Calculated properties

r²SCAN gives GdCuSi2 in Cmcm a max. atomic moment of 7.08 Bohr magnetons, a magnetisation μ0M of 0.00 T, a magnitude of the spin polarization at the Fermi level of 0.00 % and a ferromagnetic stabilization energy relative to the lowest competing magnetic order of -20 meV per magnetic atom.

r2SCAN+rVV10 gives NaGeSbO5 in C2/c a computed bandgap of 3.09 eV.

r2SCAN, harmonic gives Sc6Te3Se2 in C2/m a frequency of the lowest-lying optic mode at the Brillouin-zone centre (r²SCAN, imaginary taken as negative) of 51 cm-1, a max. phonon frequency at q = 0 (r2SCAN, without NAC) of 258 cm-1, a r2SCAN minimum phonon frequency ω_min over cell-doubling modes (< 0 if imaginary) of 22 cm-1, a wavenumber of the largest imaginary mode at the r²SCAN level (written as negative, 0 if absent) of 0 cm-1, a maximum phonon wavenumber at the r2SCAN level of 259 cm-1 and a phonon DOS centroid (r2SCAN) of 146 cm-1.

r2SCAN+rVV10 gives the Y5Ge3C(11-20) surface in P63/mcm a surface formation energy of 1.39 J/m^2.